- Ga2AlP2Sb (P3m1): PET-OMAD-S (machine-learned potential) bulk modulus K 68 GPa
- HfSi₃C₂Ge₂ (#8): PET-MAD-S 1.6 (machine-learned potential) bulk modulus K 125 GPa
- YScN₂ (#123): LDA bulk modulus K 200 GPa
- rock-salt indium(III) nitride: vdW-DF2 bulk modulus K 106 GPa; vs expt.: bulk modulus = 170 GPa (rocksalt)
- CaAl2Si2-type BaCd2As2 (P-3m1): GGA-PBE bulk modulus K 45 GPa
- SiSn (#166): LDA bulk modulus K 59 GPa
- hcp copper: GGA-PBE bulk modulus K 138 GPa; vs expt.: Cu (Fm-3m): bulk modulus = 133 GPa (298 K)
- cubic perovskite barium hafnium sulfide: GGA-PBEsol bulk modulus K 83 GPa
- Co₄Ag (#5): EAM (force field) bulk modulus K 162 GPa
- ZrTa5C6 (P2/m): PET-OMAD-S (machine-learned potential) bulk modulus K 292 GPa
- TaNbC₂ (#174): PET-OMat-S (machine-learned potential) bulk modulus K 246 GPa
- BeCd₂HgTe₄ (#25): MACE-MPA-0+D3(BJ) (machine-learned potential) bulk modulus K 46 GPa
- Sn₃Ge₇ (#160): GFN1-xTB (tight binding) bulk modulus K 61 GPa
- Zn2SSe (R3m): Stillinger-Weber (force field) bulk modulus K 84 GPa
- Cd₃HgS₄ (#215), keeping the Cd₃HgSe₄ lattice: Stillinger-Weber (force field) bulk modulus K 45 GPa
- niobium metal (Nb): r²SCAN bulk modulus K 175 GPa; vs expt.: bulk modulus = 171 GPa (isothermal, diamond anvil cell XRD)
- MoW₄Ge₃Si₇ (#8): PET-OMat-S (machine-learned potential) bulk modulus K 197 GPa
- In₃P₂Sb (#119): SevenNet-l3i5 (machine-learned potential) bulk modulus K 47 GPa
- L12 PtNi₃: GGA-PBEsol bulk modulus K 236 GPa
- HgZn4Te5 (I-4m2): SevenNet-l3i5 (machine-learned potential) bulk modulus K 43 GPa
- WNbMo₂ (#10): SevenNet-l3i5 (machine-learned potential) bulk modulus K 245 GPa
- Hg₅S₂Se₂Te (#160): Stillinger-Weber (force field) bulk modulus K 54 GPa
- ZnSnO3 (R32): MACE-MPA-0 (machine-learned potential) bulk modulus K 157 GPa
- Ga₄AlNAs₄ (#119): GFN1-xTB (tight binding) bulk modulus K 64 GPa